r2SCAN meta-GGA predicts that tetragonal Rh2CdSi [#123] has a theoretical density of 9.98 g cm⁻³, a signed distance to the hull of all other phases (positive above) of -31 meV atom⁻¹, an atomization energy per atom of 4.80 eV atom⁻¹ and a DOS at the Fermi level of 0.31 per eV per atom.
r2SCAN meta-GGA predicts that orthorhombic HoRhZn [#62] has a theoretical density of 10.09 g cm⁻³, a signed distance to the hull of all other phases (positive above) of -21 meV atom⁻¹ and a DOS at the Fermi level of 0.44 per eV per atom.
r2SCAN meta-GGA gives orthorhombic HeV8C8 [#44] (non-spin-polarized) a theoretical density of 5.52 g cm⁻³, an atomization energy per atom of 5.94 eV atom⁻¹ and a DOS at the Fermi level of 0.332 per eV per atom.
r2SCAN+rVV10 predicts that orthorhombic SiNF [#31] has a theoretical density of 3.02 g cm⁻³, a signed distance to the hull of all other phases (positive above) of 13 meV atom⁻¹ and an atomization energy per atom of 5.69 eV atom⁻¹.
r2SCAN meta-GGA gives MgRu2O6 [P42/mnm] a theoretical density of 5.60 g cm⁻³, a signed distance to the hull of all other phases (positive above) of -67 meV atom⁻¹ and an atomization energy per atom of 5.01 eV atom⁻¹.
r2SCAN meta-GGA predicts that α-calcium fluoride has a theoretical density of 3.22 g cm⁻³ and an atomization energy per atom of 5.53 eV atom⁻¹. Experiment gives CaF2 (Fm-3m) a density of 3.18 g/cm³ (cubic, 293 K) and a cohesive energy of 1549 kJ/mol (atomization energy of the solid, per formula unit).
r2SCAN+rVV10 predicts that monoclinic Ag12Zn12PdIn11Se36 [#8] has a theoretical density of 5.67 g cm⁻³, a signed distance to the hull of all other phases (positive above) of 40 meV atom⁻¹, an atomization energy per atom of 3.18 eV atom⁻¹ and a DOS at the Fermi level of 0.00 per eV per atom.
r2SCAN meta-GGA gives tetragonal lithium aluminum selenide [#122] a theoretical density of 3.43 g cm⁻³, a signed distance to the hull of all other phases (positive above) of -101 meV atom⁻¹ and an atomization energy per atom of 3.82 eV atom⁻¹.
r2SCAN meta-GGA gives orthorhombic Lu3CoC4 [#71] a theoretical density of 10.49 g cm⁻³, a signed distance to the hull of all other phases (positive above) of 62 meV atom⁻¹, an atomization energy per atom of 6.39 eV atom⁻¹ and a DOS at the Fermi level of 0.24 per eV per atom.
r2SCAN+rVV10 gives Sr2SiS4 [P21/m] a theoretical density of 3.26 g cm⁻³ and an atomization energy per atom of 4.84 eV atom⁻¹. In the lab, it shows a density of 3.23 g/cm³ (monoclinic, X-ray density).
r2SCAN+rVV10 predicts that trigonal GeSb4Se7 [#164] has a theoretical density of 5.85 g cm⁻³, a signed distance to the hull of all other phases (positive above) of 25 meV atom⁻¹ and an atomization energy per atom of 3.10 eV atom⁻¹.